{"compound": "rutile (TiO2)", "system": "point defect Ta_Ti, charge +1", "method": "r²SCAN", "remark": "such values missed their lab check", "initial-state O 1s BE shift vs. the perfect crystal (avg. of 6 atoms, 2.0 Å from defect center) [eV]": 0.07, "initial-state O 1s BE shift vs. the perfect crystal (avg. of 6 atoms, 3.5 Å from defect center) [eV]": -0.06, "O 1s initial-state CLS (binding-energy scale, perfect-crystal reference) of one atom at a distance of 3.6 Å from the defect centre [eV]": -0.05, "initial-state O 1s BE shift vs. the perfect crystal (avg. of 3 atoms, 4.6 Å from defect center) [eV]": 0.07}
{"compound": "amorphous 1:4:1 indium-gallium-zinc oxide", "system": "O atom (neighbours Ga at 1.85 Å (which has 4 O), Ga at 1.86 Å (4 O), In at 2.23 Å (5 O); 2.84 Å from the defect) at an O vacancy holding one H (charge +1; as H on metal; the missing O was bonded to 1 In and 2 Ga; nearest metals Ga at 2.1 Å, In at 2.5 Å, Ga at 2.6 Å, Ga at 3.2 Å and Ga at 3.4 Å)", "method": "LAK ΔSCF on r2SCAN geometries", "remark": "not checked against measurements; a learned potential made the glass; without the cell's charged background, about 0.2 eV higher per unit of positive charge", "O 1s chemical shift in binding energy, referenced to the average of all O sites in the defect-free film [eV]": 0.70}
{"compound": "hexagonal Nb1 Si2", "space_group": "#180", "system": "point defect Pd_Nb, rich limits set by the pure elements or spontaneous vacancies, ignoring other compounds", "method": "PBEsol on r2SCAN geometries", "remark": "not checked against measurements", "solution energy of Pd under Nb-rich conditions, relative to bulk Pd [eV]": 1.79, "solution energy of Pd under Si-rich conditions, relative to bulk Pd [eV]": -0.19}
{"compound": "beta-Ga2O3", "system": "point defect Pd_Ga, charge -1, spin 1, on the Ga site with 6 O at a mean 2.00 Å, about Cs symmetry", "method": "HSE", "integrated spin density summed over all Ga sites [electrons]": 0.01, "integrated spin density summed over all O sites [electrons]": 0.55, "integrated spin density summed over all Pd sites [electrons]": 1.43}